DFT results

With HISS, we obtain for a Ga dangling bond (backed by three N) near the interface of SiO2 on GaN(1-100) (0.7 Å into the GaN from interface 1, total charge +1, reaction: Ga-H + H on an anion → bare Ga + H2) (remark: one path at one site in one model; the H2 is bound to the site; not checked against measurements) an energy of the initial state relative to the neutral dangling bond alone, H2 in the gas and a hole at the valence edge of GaN of -3.62 eV, an energy of the transition state relative to the neutral dangling bond alone, H2 in the gas and a hole at the valence edge of GaN of -3.26 eV and an energy of the final state relative to the neutral dangling bond alone, H2 in the gas and a hole at the valence edge of GaN of -3.36 eV.